Simulation summary

| crystal | space group | functional | result |
|---|---|---|---|
| CaPtCu4 | P-6m2 | r²SCAN | calculated band-gap energy 0.00 eV |
| Ti3As4O12 | Ccc2 | HSE | calculated minimum direct band gap 3.09 eV; calculated band gap including spin-orbit coupling 3.06 eV; density 4.18 g/cm3; energy relative to competing phases 111 meV atom⁻¹ |